## PbSnCSi (Pmm2, No. 25), (3+3) SL
r²SCAN results
ΔH_f: 0.85 eV/atom